Calculated properties

Formula & System & Theory & Remark & Total energy relative to the ferroelectric orthorhombic (Pca2_1) film [meV per formula unit] \\
\hline
monoclinic (P21/c) Hf0.5Zr0.5O2 with Y on 6.25% of the cation sites and compensating vacancies on 1.56% of the O sites & clamped to the polar phase's (111) plane at 0% biaxial strain, in its own lowest orientation, one quasi-random Hf15Zr15Y2O63 cell & r2SCAN+rVV10 & not checked against measurements; the monoclinic phase is strongly distorted & 43.0 \\
ZrO₂ with the monoclinic P21/c crystal structure & clamped to the polar phase's (001) plane at -2% biaxial strain, in its own lowest orientation & DFT-PBEsol & not checked against measurements & -42.6 \\
Hf₀.₅Zr₀.₅O₂ + 6.25 at.% Ti (cation basis), orthorhombic Pbca, antipolar & clamped to the polar phase's (001) plane at -2% biaxial strain, in its own lowest orientation, one quasi-random Hf15Zr15Ti2O64 cell & DFT (r2SCAN) & not checked against measurements & -31.2 \\
Pca2₁ ZrO₂ with 6.25% Sc on cation sites, compensated by vacancies on 1.56% of O sites & clamped to the polar phase's (001) plane at -2% biaxial strain, in its own lowest orientation, one quasi-random Zr30Sc2O63 cell & r2SCAN+rVV10 & not checked against measurements & -25.1 \\
Pca2₁ Hf₀.₅Zr₀.₅O₂ with 6.25% Al on cation sites, compensated by vacancies on 1.56% of O sites & clamped to the polar phase's (001) plane at -2% biaxial strain, in its own lowest orientation, one quasi-random Hf15Zr15Al2O63 cell & DFT (r2SCAN) & not checked against measurements & -16.7 \\
antipolar o-ZrO₂ (Pbca) with 3.12% Mg cation substitution compensated by 1.56% vacancies on the O sublattice & clamped to the polar phase's (001) plane at -1% biaxial strain, in its own lowest orientation, one quasi-random Zr31MgO63 cell & r2SCAN+rVV10 & not checked against measurements & -15.8 \\
antipolar orthorhombic (Pbca) Hf0.5Zr0.5O2 with Ge on 6.25% of the cation sites & clamped to the polar phase's (001) plane at -3% biaxial strain, in its own lowest orientation, one quasi-random Hf15Zr15Ge2O64 cell & DFT (r2SCAN) & not checked against measurements & -37.7 \\
tetragonal (P42/nmc) HfO2 with Si on 6.25% of the cation sites & clamped to the polar phase's (001) plane at +1% biaxial strain, in its own lowest orientation, one quasi-random Hf30Si2O64 cell & DFT (LDA) & the same calculation in r2SCAN+rVV10 missed its lab check; the polar phase is strongly distorted; the tetragonal cell is distorted, and is tetragonal only on average & -15.7 \\
antipolar orthorhombic (Pbca) HfO2 with Ce on 6.25% of the cation sites & clamped to the polar phase's (001) plane at -3% biaxial strain, in its own lowest orientation, one quasi-random Hf30Ce2O64 cell & DFT (LDA) & not checked against measurements & -88.8 \\
Hf₀.₅Zr₀.₅O₂, tetragonal, S.G. P42/nmc, 6.25% of cation sites occupied by Ce & clamped to the polar phase's (111) plane at -2% biaxial strain, in its own lowest orientation, one quasi-random Hf15Zr15Ce2O64 cell & DFT-PBEsol & the same calculation in r2SCAN+rVV10 missed its lab check; the tetragonal cell is distorted, and is tetragonal only on average & 6.6 \\
P21/c Hf₀.₅Zr₀.₅O₂ with 6.25% of the cations replaced by La, charge-balanced by O vacancies at 1.56% site concentration & clamped to the polar phase's (001) plane at -1% biaxial strain, in its own lowest orientation, one quasi-random Hf15Zr15La2O63 cell & DFT-PBEsol & not checked against measurements & -19.6 \\
Pca2₁ ZrO₂ with 6.25% Y on cation sites, compensated by vacancies on 1.56% of O sites & clamped to the polar phase's (111) plane at +2% biaxial strain, in its own lowest orientation, one quasi-random Zr30Y2O63 cell & DFT (LDA) & not checked against measurements & 0.0 \\
tetragonal (P42/nmc) ZrO2 with Ca on 3.12% of the cation sites and compensating vacancies on 1.56% of the O sites & clamped to the polar phase's (111) plane at -2% biaxial strain, in its own lowest orientation, one quasi-random Zr31CaO63 cell & HSE06 on r2SCAN+rVV10 geometries & the same calculation in r2SCAN+rVV10 missed its lab check & -2.9 \\
polar orthorhombic (Pca21) HfO2 with Ca on 3.12% of the cation sites and compensating vacancies on 1.56% of the O sites & clamped to the polar phase's (001) plane at 0% biaxial strain, in its own lowest orientation, one quasi-random Hf31CaO63 cell & DFT (r2SCAN) & not checked against measurements & 0.0 \\
ZrO₂ + 6.25 at.% Ti (cation basis), orthorhombic Pbca, antipolar & clamped to the polar phase's (111) plane at -2% biaxial strain, in its own lowest orientation, one quasi-random Zr30Ti2O64 cell & HSE06 on r2SCAN+rVV10 geometries & not checked against measurements & -14.3 \\
polar orthorhombic (Pca21) ZrO2 with Y on 6.25% of the cation sites and Nb on 6.25% of the cation sites & clamped to the polar phase's (001) plane at 0% biaxial strain, in its own lowest orientation, one quasi-random Zr28Y2Nb2O64 cell & DFT (r2SCAN) & not checked against measurements & 0.0 \\
antipolar o-Hf₀.₅Zr₀.₅O₂ (Pbca) with 6.25% Sc cation substitution compensated by 1.56% vacancies on the O sublattice & clamped to the polar phase's (111) plane at +1% biaxial strain, in its own lowest orientation, one quasi-random Hf15Zr15Sc2O63 cell & r2SCAN+rVV10 & not checked against measurements & -10.8 \\
Ti-doped m-HfO₂ (P21/c), 6.25 cat% Ti & clamped to the polar phase's (111) plane at -3% biaxial strain, in its own lowest orientation, one quasi-random Hf30Ti2O64 cell & DFT-PBEsol & not checked against measurements; the monoclinic phase is strongly distorted & -33.4 \\
Hf₀.₅Zr₀.₅O₂ + 6.25 at.% Si (cation basis), orthorhombic Pbca, antipolar & clamped to the polar phase's (001) plane at -2% biaxial strain, in its own lowest orientation, one quasi-random Hf15Zr15Si2O64 cell & r2SCAN+rVV10 & not checked against measurements & -11.5 \\
HfO₂ in the polar orthorhombic Pca2_1 phase & clamped to the polar phase's (101) plane at -1% biaxial strain, in its own lowest orientation & r2SCAN+rVV10 & not checked against measurements & 0.0 \\
aluminum-doped tetragonal ZrO₂ (space group P42/nmc) with Al on 6.25% of its cation sites and compensating vacancies on 1.56% of its O sites & clamped to the polar phase's (111) plane at 0% biaxial strain, in its own lowest orientation, one quasi-random Zr30Al2O63 cell & r2SCAN+rVV10 & this method missed its lab check & 0.5 \\
P21/c ZrO₂ with 6.25% of the cations replaced by Gd, charge-balanced by O vacancies at 1.56% site concentration & clamped to the polar phase's (001) plane at -3% biaxial strain, in its own lowest orientation, one quasi-random Zr30Gd2O63 cell & r2SCAN+rVV10 & not checked against measurements; the monoclinic phase is strongly distorted & -6.5 \\
Pca2₁ Hf₀.₅Zr₀.₅O₂ with 6.25% Ga on cation sites, compensated by vacancies on 1.56% of O sites & clamped to the polar phase's (001) plane at 0% biaxial strain, in its own lowest orientation, one quasi-random Hf15Zr15Ga2O63 cell & r2SCAN+rVV10 & not checked against measurements & 0.0 \\
Pca2₁ Hf₀.₅Zr₀.₅O₂ with 3.12% Ca on cation sites, compensated by vacancies on 1.56% of O sites & clamped to the polar phase's (001) plane at 0% biaxial strain, in its own lowest orientation, one quasi-random Zr16Hf15CaO63 cell & DFT (r2SCAN) & not checked against measurements & 0.0 \\